Formula & Space group & System & Functional & Remark & Result \\
\hline
Ir2Bi5O12 & C2/m & +0.75% shear strain between [001] and [010] & MACE-MPA-0 (machine-learned potential) & - & energy relative to the unstrained cell 0.092 meV/atom; shear stress 0.258 GPa \\
Cd2 S1 Se3 Te2 Zn4 & Cm & -2% (001) biaxial strain & DFT (r2SCAN) & - & energy relative to the unstrained cell 7.616 meV/atom; mean in-plane stress, positive in tension -2.251 GPa \\
MgHg2Zn3Te6 & P3m1 & -3.6% biaxial strain in the (10-10) plane & SevenNet-l3i5 (machine-learned potential) & - & energy relative to the unstrained cell 15.89 meV/atom; mean in-plane stress, positive in tension -2.132 GPa \\
Bi1 Ga2 Sr2 & Cmmm & (001) plane strained biaxially by +3%, remaining dimensions unchanged & DFT (r2SCAN) & doubtful & energy relative to the unstrained cell 15.43 meV/atom \\